DFT results

Q: What does r2SCAN give for an O atom (bonded to 2 In and 1 Zn; 3.16 Å from the defect) at an O vacancy holding one H (charge -1; as H on metal; the missing O was bonded to 2 In and 2 Ga; nearest metals Ga at 1.8 Å, Ga at 2.3 Å, In at 2.5 Å, Zn at 3.4 Å and In at 3.5 Å) in amorphous InGaZnO4 cooled from the melt at 270 K/ps (remark: such values missed their lab check; a learned potential made the glass; the structure isn't a minimum in HSE06; it may ionize in a larger cell; metals trap two of the electrons, and in HSE06 such forms are almost never as stable as charge +1; includes a lasting rearrangement of the glass)?
A: The quadrupole coupling C_Q of ¹⁷O is 5.15 MHz and the field-gradient asymmetry η is 0.28.